Simulation summary

trigonal S4 Sn2 Te2 Zr1 (space group P3m1) by optB88-vdW → E_form -0.69 eV/atom
tetragonal Nb2 Ru1 Ta2 (space group I4/mmm) by r²SCAN-L (remark: doubtful: it includes the strain energy of another functional's geometry) → E_form -0.22 eV/atom
trigonal As2 Be2 Sr1 (space group P-3m1) by HSE → E_form -0.70 eV/atom
HfW3Se7Te (space group P3m1) by r²SCAN+rVV10 (remark: doubtful: it includes the strain energy of another functional's geometry) → E_form -0.67 eV/atom